DFT results

ωB97X-D3(BJ) gives an intermediate complex in the ligand exchange IrHF5 + BH3 → IrH2F4 + BH2F in the gas phase (quartet, whose only reacting bonds are the old B-H and the new B-F) a r_Ir–F (bond cleaved in the reaction) of 2.37 Å, an Ir–F Mayer BO (bond cleaved in the reaction) of 0.08, a r_B–H (bond cleaved in the reaction) of 1.29 Å, a B–H Mayer BO (bond cleaved in the reaction) of 0.66, a d(Ir–H) for the bond formed by the reaction of 3.41 Å and an iridium-hydrogen bond order from Mayer analysis for the bond that the reaction forms of 0.00.
rev-vdW-DF2 gives Ir(acac)(CO)2* = Ir(acac)(CO)* + CO* on B-covered Ir(111), 23.0 B per nm² (1.61 nm² cell, acac: acetylacetonate) (remark: this method missed its lab check on clean surfaces' barriers; the layer has a lower arrangement that the search missed; the barrier may be far too high, as the path may not begin at the reactant's lowest pose; the surface itself rearranges; the search may have missed a lower arrangement of the layer; it binds differently on the clean surface) a ΔE_TS relative to the clean surface (gas-phase reference for both) of 0.67 eV.